SnPbGe3Si3 in #6, (001)-plane biaxial strain: +2% by PET-OMAD-S (machine-learned potential) -> lowest zone-centre optic mode frequency (negative when imaginary) 42.62 cm^-1
Sr2IrH5 in I4mm, +1.2% uniaxial strain along [001] by DFT-r2SCAN -> lowest zone-centre optic mode frequency (negative when imaginary) 113.6 cm^-1